Simulation summary

formula; space group; theory; result
LaYCo2Ru2; No. 115; DFT-PBEsol; bulk modulus 142 GPa
Ca2CuSe3; Cmc21; DFT-r2SCAN; net magnetization 0.00 μ_B/atom